[DFT-PBEsol] TiV2Si (P42/mmc, no. 131): magnetic moment = 0.00 Bohr magnetons per atom
[r2SCAN+rVV10] Ga2O(CN2)2 (Cmc21, no. 36): magnetic moment = 0.00 Bohr magnetons per atom
[DFT-r2SCAN] VCo2Pt (I-4m2, no. 119): magnetic moment = 0.54 Bohr magnetons per atom
[r2SCAN+rVV10] CdIn2SnAs4 (I-4, no. 82): magnetic moment = 0.00 Bohr magnetons per atom
[r2SCAN+rVV10] AuWSe3 (P2, no. 3): magnetic moment = 0.00 Bohr magnetons per atom
[DFT-r2SCAN] SrZr2O5 (Cmmm, no. 65): magnetic moment = 0.00 Bohr magnetons per atom
[DFT-r2SCAN] Er2Al3N5 (Cmc21, no. 36) (remark: 4f moments left out): magnetic moment = 0.00 Bohr magnetons per atom
[r2SCAN+rVV10] NbWS5 (P21): magnetic moment = 0.00 Bohr magnetons per atom
[DFT-r2SCAN] Cr4S5 (Cmcm, no. 63): magnetic moment = 1.56 Bohr magnetons per atom
[r2SCAN+rVV10] ordered Ge0.5Si0.5 (R-3m, no. 166): magnetic moment = 0.00 Bohr magnetons per atom
[DFT-r2SCAN] Ti2Mn2FeSn (P-3m1): magnetic moment = 0.95 Bohr magnetons per atom
[r2SCAN+rVV10] SrGePN3 (Pna21, no. 33): magnetic moment = 0.00 Bohr magnetons per atom
[r2SCAN+rVV10] NaScGeS4 (Pnma, no. 62): magnetic moment = 0.00 Bohr magnetons per atom
[r2SCAN+rVV10] B5AsN4 (P-3m1, no. 164): magnetic moment = 0.00 Bohr magnetons per atom
[r2SCAN+rVV10] PtGaTaTe5 (P-3): magnetic moment = 0.00 Bohr magnetons per atom
[DFT-r2SCAN] La6VN (P21/m, no. 11): magnetic moment = 0.00 Bohr magnetons per atom